Relaxed structures from a DFT study of interstitial Pt in InAlP2 (P-4m2)

They can include metastable forms and reference structures, such as a clean host or a free molecule. Learned potentials proposed many of the starting structures, and made any amorphous part.

A periodic cell (Al24In24P48Pt, charge -2), relaxed in r2SCAN with forces of up to 0.15 eV/Å left:
97
Lattice="0 8.0328 11.3876 8.0328 -12.0491 0 8.0328 12.0491 0" pbc="T T T"
In 3.994 -0.039 0.019
In 12.065 -0.003 0.029
In 12.035 4.028 0.002
In 7.415 8.04 0.421
P 8.658 10.119 1.183
P 8.041 -9.977 1.543
P 8.047 -2.017 1.54
P 11.91 -2.037 1.511
P 4.015 1.998 1.538
P 4.009 6.006 1.531
P 12.052 6.043 1.541
P 8.036 -6 1.553
P 4.138 -2.026 1.586
P 8.03 1.972 1.551
P 12.049 2.027 1.555
P 8.06 5.896 1.599
Al 5.962 9.273 2.367
Al 6.02 -5.969 2.84
Al 10.05 -6.023 2.844
Al 2.017 2.036 2.847
Al 6.018 1.955 2.845
Al 6.091 -2.016 2.855
Al 10.004 -2.019 2.861
Al 10.038 2.003 2.852
Al 14.065 2.114 2.863
Al 6.023 5.906 2.85
Al 10.061 6.004 2.853
Al 10.159 10.095 2.888
Pt 7.499 10.941 3.013
P 10.03 -0.007 4.143
P 14.051 4.11 4.148
P 10.047 8.034 4.126
P 6.034 -3.998 4.165
P 10.032 -4.027 4.16
P 6.035 -0.023 4.158
P 2.043 0.066 4.178
P 14.07 0.232 4.218
P 6.001 3.919 4.163
P 2 4.035 4.156
P 10.046 4.003 4.164
P 5.934 7.808 4.219
In 8.003 8.062 5.633
In 8.036 -4.026 5.718
In 4.04 0.029 5.734
In 8.032 0.009 5.704
In 12.058 -0.018 5.663
In 4.006 3.999 5.718
In 8.021 4.019 5.695
In 12.053 4.01 5.71
In 16.05 4.023 5.71
In 12.036 8.031 5.688
In 8.037 12.093 5.738
In 3.971 7.97 5.768
P 8.034 -2.002 7.248
P 8.009 2.011 7.248
P 12.025 1.984 7.226
P 8.013 6.046 7.221
P 12.025 6.033 7.241
P 4.038 10.046 7.218
P 8.036 10.037 7.234
P 12.052 10.038 7.241
P 8.028 -6.024 7.263
P 3.996 2.015 7.291
P 3.968 5.969 7.307
P 8.056 14.089 7.282
Al 6.02 -2.009 8.547
Al 10.072 -1.987 8.501
Al 10.023 2.011 8.519
Al 6.011 6.013 8.541
Al 10.009 6.028 8.528
Al 14.04 6.02 8.527
Al 6.032 10.029 8.535
Al 10.04 10.035 8.534
Al 6.012 14.043 8.5
Al 6.006 2.028 8.558
Al 1.968 5.935 8.624
Al 10.026 14.141 8.618
P 13.975 3.992 9.735
P 2.068 8.064 9.749
P 6.019 0.007 9.836
P 10.044 0.009 9.817
P 9.971 4.008 9.796
P 6.015 8.024 9.836
P 10.055 8.031 9.84
P 14.062 8.032 9.841
P 6.035 12.04 9.824
P 10.045 12.049 9.814
P 5.962 4.023 9.862
P 9.805 16.049 9.976
In 8.1 -3.894 11.308
In 11.99 3.999 11.337
In 8.04 0.042 11.376
In 3.876 4.046 11.368
In 7.991 4.02 11.373
In 8.033 8.018 11.374
In 4.018 12.038 11.372
In 8.055 12.008 11.372

A periodic cell (Al24In24P48Pt, charge -2), relaxed in r2SCAN:
97
Lattice="0 8.0328 11.3876 8.0328 -12.0491 0 8.0328 12.0491 0" pbc="T T T"
In 8.038 -12 0.04
In 8.024 -8.035 0.018
In 8.049 -4.014 0.019
In 3.981 0.026 0.007
In 4.031 4.001 0.037
In 8.045 4.03 0
In 12.023 4.001 0.079
P 12.046 -2.003 1.538
P 12.048 1.936 1.536
P 7.991 2.005 1.504
P 3.997 6.053 1.521
P 8.017 6.073 1.509
P 12.096 6.109 1.483
P 8.008 -10.011 1.607
P 8.026 -6.028 1.569
P 4.005 -1.982 1.554
P 8.03 -1.989 1.552
P 3.99 1.994 1.568
P 8.029 10.064 1.552
Al 10.069 6.109 2.734
Al 6.018 -1.993 2.845
Al 10.042 -2.008 2.848
Al 10.011 1.959 2.798
Al 6.004 6.038 2.815
Al 6.014 10.065 2.842
Al 6.009 -6.048 2.87
Al 10.043 -6.028 2.852
Al 2 2.039 2.873
Al 6.009 2.033 2.857
Al 14.01 2.064 2.892
Al 10.035 10.067 2.856
P 10.456 4.051 3.702
Pt 8.196 3.541 3.909
P 6.033 -4.005 4.131
P 10.044 -4.014 4.14
P 6.013 0.007 4.139
P 10.044 -0.015 4.148
P 14.056 0.018 4.145
P 5.946 4.043 4.05
P 6.017 8.053 4.121
P 10.043 8.058 4.135
P 2.005 0.021 4.158
P 2.043 4.035 4.18
P 13.924 4.041 4.225
In 16.018 4.034 5.634
In 8.033 -3.989 5.698
In 4.02 0.021 5.705
In 12.057 -0.004 5.699
In 8.023 0.073 5.677
In 4.085 4.014 5.734
In 4.022 8.042 5.69
In 8.021 8.054 5.673
In 12.065 8.064 5.685
In 8.026 12.075 5.711
In 11.76 4.043 5.914
In 8.887 4.025 6.369
P 8.045 -6.022 7.214
P 8.033 -1.971 7.226
P 4.001 6.042 7.249
P 8.031 10.062 7.245
P 8.04 14.094 7.241
P 12.075 1.946 7.3
P 4.011 2.011 7.275
P 12.094 6.127 7.297
P 7.971 6.178 7.338
P 4.007 10.038 7.255
P 12.047 10.063 7.253
P 7.987 1.884 7.413
Al 6.035 -1.983 8.54
Al 10.024 -2.002 8.549
Al 1.992 6.039 8.529
Al 10.031 6.069 8.527
Al 14.098 6.06 8.533
Al 6.02 10.055 8.548
Al 5.99 1.984 8.61
Al 10.042 1.972 8.582
Al 5.989 6.077 8.557
Al 10.037 10.062 8.555
Al 6.045 14.053 8.551
Al 10.034 14.08 8.551
P 2.013 4.048 9.831
P 10.027 4.035 9.815
P 14.049 4.041 9.815
P 6.056 4.05 9.816
P 1.983 8.035 9.834
P 14.11 8.052 9.824
P 10.053 12.072 9.844
P 5.985 -0.019 9.895
P 10.056 -0.03 9.89
P 5.988 8.062 9.861
P 10.059 8.061 9.854
P 6.03 12.055 9.853
In 4.058 4.081 11.346
In 12.027 4.036 11.363
In 8.027 8.032 11.358
In 12.098 8.025 11.352
In 8.02 16.105 11.362

A periodic cell (Al24In24P48Pt, charge +2), relaxed in r2SCAN:
97
Lattice="0 8.0328 11.3876 8.0328 -12.0491 0 8.0328 12.0491 0" pbc="T T T"
In 8.031 -8.052 0.011
In 12.057 -4.016 0.001
In 4.043 -0.02 0.003
In 4.005 4.019 0.018
In 8.03 8.055 0.008
In 8.036 12.042 0.01
P 8.031 -6.043 1.546
P 3.974 -2.044 1.515
P 8.01 -2.041 1.51
P 12.041 -2.012 1.543
P 8.143 1.982 1.499
P 12.125 2.008 1.508
P 12.051 6.016 1.539
P 8.057 -10.056 1.56
P 4.024 1.985 1.568
P 4.012 6.028 1.551
P 8.034 6.046 1.58
P 8.021 10.047 1.569
Al 6.032 2.301 2.738
Al 6.023 -6.076 2.831
Al 10.034 -6.029 2.84
Al 5.983 -2.197 2.76
Al 10.026 -2.044 2.8
Al 14.088 2.006 2.847
Al 10.168 2.107 2.807
Al 10.062 6.045 2.849
Al 6.005 6.099 2.85
Al 6.002 10.054 2.848
Al 2.009 2.017 2.871
Al 10.028 10.029 2.855
Pt 7.661 0.637 3.489
P 10.041 -4.019 4.131
P 1.978 -0.003 4.142
P 10.01 0.021 4.051
P 14.015 0.007 4.14
P 2.004 4.022 4.147
P 10.069 4.043 4.148
P 14.071 3.994 4.147
P 6.012 -4.101 4.157
P 5.823 -0.308 4.187
P 6.02 4.132 4.174
P 10.037 8.035 4.153
P 6.02 8.073 4.152
In 8.038 -4.06 5.667
In 12.057 0.043 5.744
In 3.991 4.04 5.7
In 8.056 4.013 5.674
In 12.077 4.033 5.701
In 4.01 8.034 5.689
In 8.028 8.027 5.7
In 12.036 8.015 5.7
In 7.994 12.04 5.693
In 8.036 16.058 5.706
In 3.871 0.017 5.81
In 8.208 -0.013 6.01
P 4.012 6.036 7.246
P 8.038 6.012 7.235
P 3.987 10.044 7.236
P 8.021 10.036 7.243
P 8.025 14.042 7.243
P 8.041 -6.035 7.252
P 8.028 -2.108 7.299
P 4.011 2.045 7.268
P 12.044 2.035 7.27
P 8.057 2.079 7.323
P 12.058 6.019 7.257
P 12.034 10.008 7.268
Al 2.011 6.025 8.546
Al 6.025 6.015 8.52
Al 10.041 6.011 8.53
Al 14.066 6.02 8.546
Al 6.016 10.045 8.526
Al 10.018 14.065 8.547
Al 5.999 -2.022 8.574
Al 10.053 -2.03 8.587
Al 6.014 2.009 8.569
Al 10.067 2.026 8.603
Al 10.013 10.024 8.55
Al 6.034 14.063 8.553
P 6.034 -0.005 9.832
P 1.988 4.013 9.835
P 6.019 4.018 9.828
P 14.063 4.011 9.843
P 6.012 8.031 9.807
P 10.053 8.013 9.819
P 14.065 8.019 9.845
P 10.046 12.04 9.836
P 10.04 -0.011 9.854
P 10.051 4.028 9.856
P 2.02 8.018 9.864
P 6.008 12.035 9.851
In 8.03 7.991 11.32
In 8.031 12.174 11.345
In 4.004 3.986 11.357
In 8.027 3.977 11.366
In 12.051 8.016 11.377
In 12.059 12.059 11.373

A periodic cell (Al24In24P48Pt), relaxed in r2SCAN:
97
Lattice="0 8.0328 11.3876 8.0328 -12.0491 0 8.0328 12.0491 0" pbc="T T T"
In 4.013 -3.998 0.001
In 4.011 -0.007 0
In 16.05 0.011 0
P 8.048 -10.009 1.514
P 8.021 -6.015 1.53
P 7.995 -2.013 1.515
P 12.03 -2.031 1.451
P 8.009 2.038 1.511
P 12.046 2.011 1.537
P 8.031 6.036 1.53
P 12.044 6.038 1.54
P 8.05 10.039 1.516
P 4.009 -2 1.562
P 4.011 1.998 1.552
P 4.01 5.997 1.561
Al 6.018 -6.004 2.834
Al 10.019 -6.035 2.838
Al 6.018 -1.996 2.847
Al 9.982 -2.048 2.807
Al 1.997 2.009 2.843
Al 6.024 2.009 2.841
Al 10.005 2.028 2.814
Al 14.083 2.033 2.82
Al 6.032 6.011 2.839
Al 10.033 6.043 2.832
Al 6.069 9.997 2.816
Al 10.029 10.052 2.848
Pt 12.07 -0.686 3.549
P 6.019 -4.005 4.139
P 10.018 -4.036 4.124
P 6.043 0.008 4.148
P 9.864 0.022 4.062
P 2.004 4.015 4.134
P 6.02 4.013 4.135
P 10.03 4.034 4.119
P 14.061 4.038 4.122
P 6.041 8.009 4.127
P 10.038 8.043 4.139
P 6.219 12.082 4.072
P 1.987 0.006 4.15
In 12.044 4.07 5.643
In 4.012 8.09 5.645
In 8.03 -8.03 5.68
In 8.026 -4.025 5.687
In 4.016 0.017 5.67
In 4.011 4.041 5.688
In 8.029 4.016 5.678
In 8.033 8.024 5.69
In 12.045 8.059 5.691
In 8.012 -0.012 5.769
In 8.062 12.038 5.782
In 12.061 0.07 5.976
P 8.03 -6.032 7.237
P 4.013 2.02 7.223
P 8.024 6.015 7.236
P 12.044 6.046 7.233
P 4.01 6.065 7.212
P 12.045 10.064 7.237
P 8.033 -2.032 7.263
P 8.019 2.029 7.256
P 12.044 2.139 7.299
P 4.01 10.002 7.324
P 8.022 10.015 7.268
P 8.039 14.083 7.261
Al 6.015 -1.998 8.536
Al 6.002 2.024 8.534
Al 2.012 6.035 8.525
Al 6.007 6.034 8.523
Al 10.032 6.037 8.527
Al 14.053 6.038 8.528
Al 10.04 10.051 8.537
Al 10.054 14.076 8.536
Al 10.023 -2.019 8.58
Al 10.011 2.038 8.558
Al 6.026 10.028 8.58
Al 6.042 14.087 8.559
P 6.014 0.015 9.819
P 10.044 0.018 9.824
P 2.022 4.028 9.82
P 6.004 4.027 9.819
P 10.031 4.038 9.838
P 14.062 4.039 9.838
P 10.031 8.044 9.812
P 14.057 8.045 9.817
P 6.016 12.066 9.822
P 10.045 12.065 9.819
P 1.997 8.021 9.85
P 6.025 8.02 9.85
In 12.041 8.043 11.343
In 8.027 0.023 11.362
In 12.047 3.937 11.364
In 8.007 4.025 11.366
In 8.038 8.04 11.385
In 4.014 12.035 11.386
In 8.031 12.071 11.361
In 12.046 12.056 11.384
In 8.05 16.076 11.368

A periodic cell (Al24In24P48Pt, charge +1, atomic moments summing to 0.6 μB), relaxed in r2SCAN with forces of up to 0.11 eV/Å left:
97
Lattice="0 8.0328 11.3876 8.0328 -12.0491 0 8.0328 12.0491 0" pbc="T T T"
In 8.032 -8.044 0.014
In 8.031 -4.034 0.001
In 4.033 -0.033 0.002
In 12.043 -0.023 -0.001
In 4.009 4.018 0.009
In 8.031 8.056 0.01
In 8.035 12.045 0.014
P 8.108 2.016 1.449
P 3.982 -2.044 1.529
P 8.012 -2.018 1.535
P 12.051 -2.024 1.545
P 12.094 2.005 1.518
P 4.008 6.025 1.549
P 12.047 6.011 1.545
P 8.042 -10.051 1.56
P 8.027 -6.039 1.551
P 4.011 1.986 1.551
P 8.027 6.054 1.58
P 8.018 10.048 1.57
Al 6.018 -6.068 2.84
Al 10.033 -6.033 2.844
Al 5.98 -2.131 2.805
Al 10.039 -2.042 2.816
Al 10.118 2.063 2.818
Al 6.01 2.21 2.769
Al 2.004 2.002 2.865
Al 14.068 1.996 2.85
Al 10.051 6.042 2.851
Al 6.002 6.085 2.851
Al 6.007 10.05 2.857
Al 10.028 10.034 2.855
Pt 7.786 0.687 3.496
P 6.01 -4.083 4.147
P 10.045 -4.026 4.137
P 10.093 -0.007 4.079
P 2 4.012 4.141
P 10.063 4.033 4.136
P 14.059 3.991 4.142
P 5.826 -0.187 4.154
P 1.994 -0.007 4.155
P 14.019 0 4.153
P 6.009 4.105 4.158
P 10.041 8.037 4.152
P 6.02 8.063 4.16
In 8.032 -4.064 5.664
In 3.991 4.042 5.695
In 8.045 3.998 5.665
In 12.063 4.027 5.696
In 4.01 8.034 5.698
In 8.032 8.019 5.703
In 12.041 8.021 5.701
In 8.004 12.039 5.69
In 8.028 16.05 5.696
In 3.91 0.026 5.806
In 12.061 0.032 5.758
In 8.165 -0.031 5.983
P 8.031 -6.042 7.243
P 8.033 6.001 7.232
P 8.022 10.035 7.239
P 8.027 14.041 7.242
P 8.028 -2.113 7.301
P 12.045 2.036 7.274
P 4.019 2.053 7.272
P 8.045 2.067 7.32
P 4.007 6.031 7.25
P 12.055 6.017 7.25
P 4.003 10.039 7.252
P 12.038 10.019 7.269
Al 2 6.021 8.544
Al 6.023 6.008 8.524
Al 10.038 6.008 8.527
Al 14.059 6.018 8.545
Al 6.022 10.034 8.538
Al 10.017 10.022 8.546
Al 10.024 14.063 8.541
Al 6 -2.027 8.579
Al 10.055 -2.033 8.581
Al 6.017 2.015 8.581
Al 10.057 2.025 8.595
Al 6.032 14.061 8.554
P 6.031 -0.007 9.839
P 10.038 -0.01 9.844
P 1.989 4.011 9.831
P 6.019 4.021 9.848
P 14.063 4.014 9.843
P 6.009 8.017 9.813
P 10.054 8.009 9.817
P 6.013 12.039 9.841
P 10.049 12.044 9.821
P 10.044 4.028 9.856
P 2.016 8.014 9.86
P 14.06 8.014 9.853
In 8.031 7.996 11.323
In 8.04 12.169 11.349
In 3.995 3.989 11.368
In 12.055 4.013 11.386
In 12.05 12.049 11.379

A periodic cell (Al12In12P24Pt, charge +2), relaxed in r2SCAN:
49
Lattice="-4.0164 -8.0328 -5.6938 4.0164 -8.0328 5.6938 -8.0328 4.0164 5.6938" pbc="T T T"
Pt -3.31 -8.044 -3.362
Al -6.094 -6.003 -2.79
P -2.031 -12.084 -1.547
P -6.011 -8.041 -1.542
P -6.04 -4.005 -1.519
P -2.045 -3.993 -1.539
P -2.019 -8.042 -1.438
In -8.012 -8.05 0.002
In -8.043 -4.005 0.039
In -4.043 -4.021 0.023
In -4.058 -8.03 0.093
P -0.013 -10.098 1.536
P -7.966 -6.041 1.535
P -0.002 -5.967 1.538
P -7.981 -1.974 1.535
P -0.047 -13.946 1.614
P -4 -10.063 1.557
P -3.996 -6.003 1.575
P -0.045 -2.13 1.617
P -4.013 -2.013 1.551
Al -6.008 -10.034 2.811
Al -9.939 -6.155 2.779
Al -5.999 -2.003 2.848
Al -9.961 -1.871 2.768
Al -2.014 -10.056 2.862
Al -5.989 -6.02 2.855
Al -1.999 -6.017 2.857
Al -2.068 -2.043 2.901
P -5.949 -12.045 4.078
P -5.966 -8.042 4.109
P -1.971 -8.034 4.114
P 1.939 -8.043 4.087
P -6.001 -4.012 4.132
P -5.973 0.013 4.109
P -2.013 -4.038 4.169
In -7.995 -8.017 5.552
In -8.003 -0.011 5.554
In -3.966 -8.014 5.667
In -0.012 -8.043 5.714
In -7.931 -4.01 5.727
In -4.015 -4.021 5.708
In -0.014 -4.017 5.705
P -4.012 -6.03 7.239
P 0.006 -6.029 7.227
P -4.007 -2.011 7.245
Al -6.021 -6.05 8.49
Al -1.995 -6.031 8.497
Al -6.016 -2 8.493
In -4.007 -3.999 11.108

A periodic cell (Al12In12P24Pt), relaxed in r2SCAN with forces of up to 0.21 eV/Å left:
49
Lattice="-4.0164 -8.0328 -5.6938 4.0164 -8.0328 5.6938 -8.0328 4.0164 5.6938" pbc="T T T"
Al -2.02 -10.044 -2.85
Al -6.027 -6.036 -2.837
Al -2.019 -6.004 -2.845
P -6.045 -8.047 -1.554
P -2.073 -8.024 -1.575
P -2.024 -3.999 -1.558
P -1.988 -12.036 -1.547
P -6.03 -4.042 -1.529
In -3.985 -12.061 0
In -0.14 -8.144 -0.004
In -8.031 -8.03 0.025
In -4.055 -8.043 0.012
In -12.039 -4.026 0.012
In -8.025 -4.032 0.036
In -4.016 -4.023 0.018
In -0.021 -4.001 -0.003
P -0.007 -14.069 1.559
P -3.991 -10.057 1.554
P -0.007 -10.088 1.573
P -8.037 -6.027 1.583
P -4.04 -6.04 1.561
P -0.052 -5.986 1.583
P -8.043 -2.017 1.571
P -4.029 -2.014 1.565
P -0.01 -2.007 1.561
Al -2.02 -2.011 2.843
Al -5.969 -10.082 2.873
Al -2.002 -10.079 2.868
Al -6.029 -6.057 2.879
Al -2.041 -6.081 2.851
Al 2.014 -6.026 2.91
Al -6.033 -2.019 2.867
P -6.035 -4.036 4.106
P -1.956 -4.04 4.106
P -6.024 0.005 4.144
P -6.007 -12.071 4.164
P -6.002 -8.063 4.155
P -1.998 -8.068 4.153
P 2.013 -8.036 4.172
In -8.015 -8.062 5.693
In -4 -8.062 5.71
In 0.009 -8.046 5.712
In -3.866 -4.135 5.696
Pt -6.003 -2.638 6.159
P 0.007 -6.028 7.247
P -3.992 -6.071 7.277
P -3.946 -1.977 7.304
Al -6.021 -5.999 8.541
Al -1.984 -6.034 8.555

A periodic cell (Al12In12P24Pt), relaxed in r2SCAN with forces of up to 0.18 eV/Å left:
49
Lattice="-4.0164 -8.0328 -5.6938 4.0164 -8.0328 5.6938 -8.0328 4.0164 5.6938" pbc="T T T"
In -4.024 -8.018 -5.677
Al -2.031 -10.078 -2.854
Al -6.028 -6.005 -2.848
P -2.01 -8.08 -1.599
P -6.061 -8.017 -1.564
P -6.07 -3.995 -1.563
P -1.998 -3.918 -1.614
P -2.009 -12.039 -1.531
Pt -2.36 -5.981 -0.36
In -4.023 -12.041 0.011
In 0.003 -12.018 0.01
In -4.101 -8.088 0.006
In -0.006 -8.005 0.003
In -8.058 -3.994 0.015
In -0.012 -3.995 0.009
In -4.1 -3.907 -0.009
P -0.016 -14.032 1.543
P -4.026 -10.044 1.577
P -0.021 -10.011 1.558
P -8.053 -6.01 1.553
P -4.027 -6.004 1.604
P 0.04 -6.002 1.599
P -8.039 -1.986 1.553
P -4.033 -1.966 1.576
P -0.022 -1.99 1.562
Al 1.986 -9.953 2.831
Al -10.059 -1.987 2.818
Al -6.033 -10.023 2.865
Al -2.019 -10.012 2.858
Al -6.054 -6.004 2.854
Al -2.001 -6.009 2.854
Al -6.046 -1.987 2.86
Al -2.021 -1.997 2.854
P -6.029 -8.011 4.148
P -6.031 -3.993 4.144
P -2.007 -3.996 4.146
P -6.041 0.018 4.147
P -6.045 -12.032 4.154
P -2.012 -8.015 4.154
P 2.004 -7.998 4.166
In -4.024 -8.005 5.706
In -0.008 -8 5.706
In -4.017 -3.992 5.691
In -4.037 0.017 5.697
P -4.028 -5.99 7.249
P -4.008 -1.987 7.249
P -0.017 -6.004 7.262
Al -2.027 -6.004 8.554
Al -5.989 -1.988 8.571

A periodic cell (Al12In12P24Pt, charge -2), relaxed in r2SCAN:
49
Lattice="-4.0164 -8.0328 -5.6938 4.0164 -8.0328 5.6938 -8.0328 4.0164 5.6938" pbc="T T T"
Al -6.066 -6.065 -2.907
Al -1.945 -10.069 -2.751
P -2.107 -4.359 -1.775
P -6.064 -8.06 -1.611
P -6.065 -4.066 -1.603
P -1.998 -12.035 -1.485
P -2.003 -8.108 -1.481
In -8.067 -4.075 -0.06
In -4.019 -4.059 -0.065
In -0.199 -3.946 -0.094
In -4.078 -8.052 -0.022
In -0.011 -12.088 0.095
In -0.032 -8.051 0.128
Pt -2.167 -2.032 0.083
P -0.086 -14.214 1.461
P -4.085 -10.06 1.545
P -8.034 -6.049 1.545
P -0.094 -5.925 1.502
P -8.093 -2.1 1.503
P -4.062 -6.046 1.55
P -4.207 -2.034 1.635
P -0.008 -10.076 1.655
P 0.123 -2.03 1.674
Al -10.133 -2.287 2.708
Al -2.04 -2.038 2.743
Al -2.067 -10.065 2.839
Al -2.055 -6.036 2.847
Al -6.089 -10.049 2.852
Al -6.053 -6.039 2.862
Al -6.166 -2.036 2.914
Al 1.94 -10.073 3.194
P 1.906 -7.755 3.907
P -6.098 -12.083 4.113
P -2.089 -8.051 4.143
P -2.082 -4.025 4.134
P -6.13 0.009 4.149
P -6.071 -8.046 4.168
P -6.105 -4.049 4.197
In 3.835 -8.165 5.564
In -0.006 -8.046 5.617
In -4.057 0.016 5.619
In -4.076 -4.046 5.739
In -0.057 -4.037 5.668
In -4.071 -8.037 5.757
P -0.062 -6.053 7.213
P -4.046 -1.955 7.19
P -4.135 -6.039 7.331
Al -6.093 -1.79 8.405
Al -2.069 -6.049 8.507

A periodic cell (Al12In12P24Pt, charge +1, atomic moments summing to 0.6 μB), relaxed in r2SCAN with forces of up to 0.30 eV/Å left:
49
Lattice="-4.0164 -8.0328 -5.6938 4.0164 -8.0328 5.6938 -8.0328 4.0164 5.6938" pbc="T T T"
Al -6.026 -6.036 -2.848
Al -2.032 -6.035 -2.84
P -2.007 -12.057 -1.572
P -6.026 -8.042 -1.567
P -2.025 -8.048 -1.572
P -6.027 -4.029 -1.561
P -2.017 -4.039 -1.552
In -3.988 -12.051 -0.004
In -0.039 -12.082 0.013
In -8.026 -8.013 -0.018
In -4.02 -8.034 -0.022
In -0.056 -8.029 0.019
In -8.02 -4.051 -0.007
In -4.021 -4.028 -0.013
P -0.007 -14.081 1.548
P -0.025 -10.059 1.549
P -4.008 -10.037 1.532
P -4.012 -6.031 1.528
P -0.012 -6.021 1.549
P -3.987 -2.019 1.534
P 0.026 -2.01 1.519
P -8.038 -6.036 1.551
P -8.017 -2.069 1.602
Al -5.982 -10.062 2.821
Al -2.012 -10.071 2.832
Al -10.042 -6.036 2.838
Al -6.007 -6.037 2.784
Al -2.027 -6.028 2.836
Al -5.961 -1.995 2.829
Al -1.968 -1.988 2.805
Al 1.95 -10.058 2.884
Al 1.978 -6.036 2.853
P -6.014 -12.044 4.133
P -6.068 -8.053 4.137
P -1.942 -8.056 4.096
P 2.015 -8.034 4.134
P -6.091 -4.021 4.122
P -1.941 -3.995 4.084
P -6.024 -0.01 4.131
Pt -5.278 -6.01 5.353
In -3.894 -8.272 5.618
In -3.894 -3.77 5.596
In 0.031 -8.039 5.692
In -8.038 -0.008 5.683
P 0.011 -6.03 7.226
P -4.051 -6.054 7.337
P -4.015 -1.961 7.284
Al -1.958 -6.027 8.539
In -4.006 -4.022 11.369

A periodic cell (Al12In12P24Pt), relaxed in r2SCAN with forces of up to 0.14 eV/Å left:
49
Lattice="-4.0164 -8.0328 -5.6938 4.0164 -8.0328 5.6938 -8.0328 4.0164 5.6938" pbc="T T T"
Al -6.064 -6.027 -2.91
Al -2.021 -10.019 -2.836
P -6.221 -4.032 -1.664
P -2.027 -12.038 -1.583
P -6.036 -7.99 -1.559
P -2.008 -7.991 -1.585
P -1.843 -3.997 -1.618
In -4.017 -8.036 -0.051
In -8.032 -8.008 -0.004
In -8.049 -3.996 0.058
In 0.01 -3.945 0.089
In -4.058 -4.054 0.281
P 0.013 -9.986 1.427
P -0.003 -14.019 1.523
P -4.04 -10.029 1.49
P -4.026 -6.117 1.612
P -8.053 -6.02 1.572
P 0.005 -5.987 1.571
P -8.011 -1.969 1.56
P -4.018 -1.943 1.635
P -0.008 -1.924 1.569
Al -6.011 -10.045 2.832
Al -2.056 -9.98 2.784
Al -10.032 -1.972 2.817
Al -6.058 -6.028 2.87
Al -1.996 -6.005 2.866
Al -6.03 -1.961 2.891
Al -1.996 -1.966 2.879
Pt -0.022 -11.328 3.544
P -5.992 -12.052 4.125
P -6.012 -8.043 4.121
P -2.029 -8.012 4.116
P 2.028 -8.008 4.111
P -6.016 -3.999 4.126
P -1.998 -3.991 4.124
P -6.048 0.038 4.179
In -0.001 -8.089 5.626
In -8.035 -8.014 5.633
In -8.036 -3.904 5.648
In -8.012 -12 5.657
In -4.017 -8.015 5.682
In -4.002 -3.977 5.673
In 0.002 -4.033 5.686
P -0.031 -6.067 7.184
P -3.988 -5.992 7.192
P -4.004 -1.982 7.235
Al -5.978 -5.965 8.481
Al -2.004 -6.023 8.522
Al -6.007 -1.991 8.529

A periodic cell (Al12In12P24Pt, charge +2), relaxed in HSE06:
49
Lattice="-4.0164 -8.0328 -5.6938 4.0164 -8.0328 5.6938 -8.0328 4.0164 5.6938" pbc="T T T"
Al -6.054 -6.218 -2.948
Al -2.039 -6.042 -2.875
Al -2.042 -10.04 -2.829
P -2.064 -3.964 -1.662
P -2.04 -12.041 -1.554
P -6.063 -8.06 -1.484
P -2.036 -8.029 -1.536
P -6.252 -4.328 -1.52
In -4.035 -8.041 -0.002
In -8.178 -3.999 0.135
In -0.033 -3.958 0.08
In -3.853 -4.01 0.344
P -0.011 -14.078 1.507
P -4.035 -10.058 1.541
P 0.091 -10.075 1.516
P -4.039 -6.102 1.625
P -8.071 -6.048 1.58
P -0.039 -6.002 1.578
P -8.045 -1.964 1.574
P -0.039 -1.952 1.573
P -4.025 -1.92 1.65
Al -2.027 -9.763 2.713
Al -6.034 -10.027 2.849
Al -6.074 -6.027 2.886
Al -2.021 -5.977 2.902
Al -6.067 -2.006 2.9
Al -2.007 -1.994 2.911
Pt -0.396 -11.437 3.516
P -6.014 -12.053 4.113
P -6.03 -8.039 4.143
P 2.01 -8.001 4.127
P -2.036 -7.957 4.174
P -6.032 -4.025 4.17
P -2.005 -3.988 4.17
P -6.112 0.009 4.167
In -8.052 -8.067 5.636
In 0.001 -8.073 5.646
In -4.052 -8.012 5.7
In -4.01 -3.979 5.697
In 0.006 -4.045 5.703
In -8.052 -3.901 5.66
In -4.086 -0.003 5.712
P -0.023 -6.075 7.202
P -3.949 -5.995 7.204
P -4.026 -1.998 7.25
Al -1.987 -6.04 8.538
Al -5.903 -5.917 8.492
Al -6.025 -1.98 8.535
In -4.006 -4.019 11.346

A periodic cell (Al12In12P24Pt, charge +1, net moment 1 μB), relaxed in HSE06 with forces of up to 0.10 eV/Å left:
49
Lattice="-4.0164 -8.0328 -5.6938 4.0164 -8.0328 5.6938 -8.0328 4.0164 5.6938" pbc="T T T"
Al -6.072 -6.138 -2.903
Al -2.034 -6.028 -2.86
Al -2.036 -10.04 -2.822
P -2.041 -12.052 -1.555
P -6.237 -4.2 -1.554
P -1.979 -3.997 -1.604
P -6.058 -8.049 -1.507
P -2.031 -8.025 -1.543
In -4.036 -8.052 -0.011
In -8.136 -3.998 0.11
In -0.017 -3.953 0.082
In -3.928 -4.042 0.292
P -0.023 -14.051 1.53
P -4.047 -10.068 1.529
P 0.058 -10.018 1.454
P -4.042 -6.112 1.618
P -8.069 -6.041 1.579
P -0.029 -5.993 1.578
P -8.044 -1.972 1.575
P -4.027 -1.95 1.636
P -0.03 -1.947 1.581
Al -2.049 -9.853 2.746
Al 2.005 -6.014 2.846
Al -6.036 -10.048 2.855
Al -6.073 -6.033 2.882
Al -2.021 -5.992 2.89
Al -6.054 -1.995 2.893
Al -2.013 -1.998 2.903
Pt -0.261 -11.355 3.503
P -6.027 -12.059 4.141
P -6.034 -8.048 4.142
P 2.003 -8.017 4.133
P -2.048 -7.981 4.157
P -6.029 -4.016 4.154
P -2.015 -4 4.167
P -6.086 0.011 4.177
In -0.015 -8.091 5.646
In -8.054 -8.047 5.646
In -4.05 -8.017 5.703
In -0.003 -4.063 5.703
In -4.022 -3.996 5.702
In -8.044 -3.901 5.66
In -4.061 0 5.711
P -0.035 -6.09 7.204
P -3.985 -6.006 7.221
P -4.026 -2.002 7.25
Al -5.963 -5.961 8.509
Al -2.005 -6.038 8.544
In -4.023 -3.999 11.368
